DFT results

Zn2O (space group P21) | DFT-r2SCAN | net magnetic moment 0.00 μB per atom
Sr3Sc2P4 (space group Pnma) | DFT-r2SCAN | calculated band gap 1.65 eV
Ti4GeSi7 (space group P-1) | PBEsol+DMFT at 600 K with a fixed double counting, paramagnetic | paramagnet's gap by DMFT 0.0 eV | mass enhancement by DMFT 1.12 | electronic heat capacity coefficient γ by DMFT, per formula unit 7.6 mJ/(mol K²) | largest instantaneous local moment along one axis by DMFT 1.64 μB | paramagnet's largest lasting local moment along one axis by DMFT 0.09 μB
Mn4Ni3PdCu8 (space group P4/mmm) | DFT-r2SCAN | shear modulus 65 GPa | Young's modulus 170 GPa